Simulation summary

At the MACE-MPA-0+D3(BJ) (machine-learned potential) level, MgCdSn4O6 (space group Pm) shows an E_f of -1.54 eV per atom.